Au$_3$K$_2$RbSb$_2$ (R-3m) by AFQMC on cohesion (against r2SCAN+rVV10) -> AFQMC correction to E$_{coh}$ -0.16 eV atom⁻¹